DFT results

Mg3CdTe4 (P-43m), Cr on Mg's site, an ordered alloy by r²SCAN+rVV10 → distance from the Cr atom to its nearest neighbour, Te (charge +2) 2.60 Å, displacement of the Cr atom from the lattice site (charge +2) 0.02 Å, distance from the Cr atom to its nearest neighbour, Te (charge +1) 2.67 Å, displacement of the Cr atom from the lattice site (charge +1) 0.09 Å, distance from the Cr atom to its nearest neighbour, Te (charge 0) 2.73 Å, displacement of the Cr atom from the lattice site (charge 0) 0.02 Å
Bi3SbTe6 (R-3m), point defect Cr_i, an ordered alloy by r²SCAN+rVV10 → distance from the Cr atom to its nearest neighbour, Te (charge +3) 2.80 Å, distance from the Cr atom to its nearest neighbour, Te (charge +2) 2.83 Å, distance from the Cr atom to its nearest neighbour, Te (charge +1) 2.87 Å